DFT results

When CaLaIn2 (space group Fm-3m, no. 225) is calculated with r²SCAN, the number of electrons in occupied 5d states per La atom is 2.3, the occupied La 5d band center relative to the Fermi level is -2.11 eV, the number of electrons in occupied 4f states per La atom is 0.2, the occupied La 4f band center relative to the Fermi level is -0.85 eV, the number of electrons in occupied 5s states per In atom is 1.3 and the occupied In 5s band center relative to the Fermi level is -5.44 eV.
When C18H20N4O8 (space group P-1, no. 2) is calculated with r2SCAN+rVV10, the number of electrons in occupied 2p states per C atom is 2.6, the DOS-weighted average of E − E_VBM over occupied C 2p states is -5.37 eV, the number of electrons in occupied 1s states per H atom is 0.6, the DOS-weighted average of E − E_VBM over occupied H 1s states is -6.71 eV, the number of electrons in occupied 2p states per O atom is 4.7 and the DOS-weighted average of E − E_VBM over occupied O 2p states is -3.52 eV.
We ran r2SCAN+rVV10 on Ta2NiS6 (space group C2/m, no. 12) and found that its number of electrons in occupied 3d states per Ni atom is 8.7, its occupied Ni 3d band center relative to the Fermi level is -2.16 eV, its number of electrons in occupied 5d states per Ta atom is 3.6, its number of electrons in occupied 3p states per S atom is 4.4 and its occupied S 3p band center relative to the Fermi level is -3.51 eV.
When GdSBr (space group P2_1/c, no. 14) is calculated with r2SCAN+rVV10, the number of electrons in occupied 5d states per Gd atom is 1.7, the number of electrons in occupied 4f states per Gd atom is 7.1, the DOS-weighted average of E − E_VBM over occupied Gd 4f states is -4.23 eV, the number of electrons in occupied 3p states per S atom is 4.7, the DOS-weighted average of E − E_VBM over occupied S 3p states is -1.63 eV and the number of electrons in occupied 4p states per Br atom is 5.4.
We ran r2SCAN+rVV10 on Cs2KRuCl6 (space group Fm-3m, no. 225) and found that its number of electrons in occupied 3p states per Cl atom is 5.6 and its DOS-weighted average of E − E_VBM over occupied Cl 3p states is -3.12 eV.
When C16H12Cu2HgI4N2S (space group C2/c) is calculated with r2SCAN+rVV10, the number of electrons in occupied 5p states per I atom is 5.5 and the DOS-weighted average of E − E_VBM over occupied I 5p states is -1.95 eV.
When Ta6Rh5Pd (space group Immm, no. 71) is calculated with r²SCAN, the number of electrons in occupied 5d states per Ta atom is 3.9, the occupied Ta 5d band center relative to the Fermi level is -2.61 eV, the number of electrons in occupied 4d states per Rh atom is 8.2, the occupied Rh 4d band center relative to the Fermi level is -3.16 eV, the number of electrons in occupied 4d states per Pd atom is 9.1 and the occupied Pd 4d band center relative to the Fermi level is -4.06 eV.
We ran r²SCAN on K2GeO2S (space group C2/m, no. 12) and found that its number of electrons in occupied 3p states per K atom is 6.0, its DOS-weighted average of E − E_VBM over occupied K 3p states is -12.29 eV, its number of electrons in occupied 4s states per Ge atom is 0.7, its DOS-weighted average of E − E_VBM over occupied Ge 4s states is -7.32 eV, its number of electrons in occupied 4p states per Ge atom is 1.3 and its DOS-weighted average of E − E_VBM over occupied Ge 4p states is -3.99 eV.